Calculated properties

CaNi4Si4 (I4/m, #87); r2SCAN; colour CIELAB (L*): 78; colour CIELAB (a*): -4; colour CIELAB (b*): 3; colour CIELAB (C*): 5
Rb3K2PuO6 (C2/m); r2SCAN; hole mass (at 12° from [101]): 4.3 m_e; hole mass (along b): 9.0 m_e; hole mass (at 12° from [10−1]): 9.2 m_e
Cs2AgP (Cmcm); r2SCAN+rVV10; elastic constant (C11): 47.7 GPa; elastic constant (C12): 12.5 GPa; elastic constant (C13): 9.4 GPa; elastic constant (C22): 35.7 GPa; elastic constant (C23): 20.4 GPa; elastic constant (C33): 33.4 GPa
ZnWO3F2 (Cmcm, #63); r2SCAN; hole mass (along a): 3.5 m_e; hole mass (along c): 4.3 m_e; hole mass (along b): 6.9 m_e
MnSbO4 (Cmmm, #65); r2SCAN+U+rVV10; mean electron mass: 7.00 m_e
ScAlF6 (R-3); r2SCAN; hole mass (in the ab plane): 6.9 m_e; hole mass (along c): 5.9 m_e
SnS2 (P63/mmc); r2SCAN+rVV10; mean Bader basin volume (Sn): 14.3 Å³; mean Bader basin volume (S): 30.1 Å³
IrPdSb6 (C2/m, #12); r2SCAN+rVV10; mean Bader charge (Ir): -0.87 e; mean Bader charge (Pd): -0.52 e; mean Bader charge (Sb): 0.23 e
Rb3Ce2TbS6 (C2/m, #12); r2SCAN+rVV10; energy of formation: -2.14 eV/atom
Ta2PtSe6 (C2/m); r2SCAN+rVV10; sizes of spin moments (with spin-orbit coupling, Ta): 0.17 μB
IrS4 (P21/c); r2SCAN+rVV10; volume: 18.6 Å³/atom
Hf3Ru2Pd (P4/mmm, #123); r2SCAN; states at Fermi level with spin-orbit coupling: 0.60 per eV per atom